Hf4TiN4 (I4/m) by r²SCAN -> plasma frequency 3.62 eV, rms Fermi velocity 3.93 ×10⁵ m/s, resistivity times mean free path 16.6 ×10⁻¹⁶ Ω m², lowest plasma frequency 2.80 eV, highest plasma frequency 3.97 eV, resistivity times mean free path along best axis 14.4 ×10⁻¹⁶ Ω m²
SrMg4Au5 (P4/mmm) by r²SCAN -> permittivity at 633 nm (ε1) -12, permittivity at 633 nm (ε2) 17